First-principles data

[SevenNet-0 (machine-learned potential)] HfZrO4 in P21/c: structural energy difference relative to the P-4m2 form = -17.61 meV/atom
[AM05] M-yttrium tantalate (remark: doubtful: it includes the strain energy of another functional's geometry): structural energy difference relative to the P-4m2 form = -206.5 meV/atom
[PBE] aluminium tantalate in P2/c: structural energy difference relative to the P-4m2 form = -204.5 meV/atom